DFT results

With GGA-PBEsol, we obtain for Cs2TaNbO6 [R3m] an E_form of -2.49 eV atom⁻¹.

Calculations on tetragonal Be4HgS5 [I-4m2] (uniaxial strain ε = -1% along [110]) with GGA-PBEsol yield a cell volume per atom of 15.9 Å^3/atom.

Calculations on hexagonal Al2Ti [P6222] (lattice fixed to that of TiSi2) with DFT-LDA yield a mean density of states in a window of roughly ±0.2 eV centred on EF of 1.259 states/eV per atom.

With PET-OMat-S (machine-learned potential), we obtain for tetragonal RuTa2V2W [P4mm] a highest Γ-point phonon frequency of the simulation cell of 294.0 cm^-1 and an alloy formation enthalpy from the P4/mmm parent compounds Ta4WRu and V4WRu of 23.09 meV atom⁻¹.